According to TASK, Be2Cd2HgS5 (R3m) has an electron effective mass of 0.31 m_e.
As measured, unstrained BN (3-coordinated, P63/mmc) has a refractive index of 1.952 (at 589 nm, mean over crystal directions). As measured, unstrained BN (hexagonal, P63/mmc) has an exciton binding energy of 130 meV. According to HSE06+BSE, h-BN ([112̄0] axis strained uniaxially by +1%) has a binding energy of the lowest direct exciton of 0.785 eV, an energy of the lowest bright exciton of 5.171 eV and a refractive index at 589 nm with excitons of 2.191.
According to HSE06 hybrid DFT, MgHfN₂ (Pnma) has a computed band gap of 2.64 eV.
According to Tersoff (force field), Ge3Si (Pmma) (-1.5% biaxial strain in the (010) plane) has a volume of 21.4 Å³/atom.
According to r2SCAN meta-GGA, Mg₂PdIn (P4/mmm) has a volume of 18.5 Å³/atom.
At the mBEEF level, ordered Hf₀.₅Zr₁.₅Pt (P4mm) shows a volume of 19.4 Å³/atom.
According to r²SCAN+SOC, PdIn (R3̄m) has a resistivity times mean free path, ρλ (in the basal plane) of 11.95 10⁻¹⁶ Ω m², a resistivity times mean free path, ρλ (along c) of 7.801 10⁻¹⁶ Ω m² and an energy relative to the P213 structure of 145.8 meV/atom.
At the DFT (PBEsol) level, ordered Mg₀.₅Hg₀.₅Se₀.₇₅Te₀.₂₅ (P3m1) (biaxially strained by +1% in the (0001) plane) shows a volume of 29.4 Å³/atom.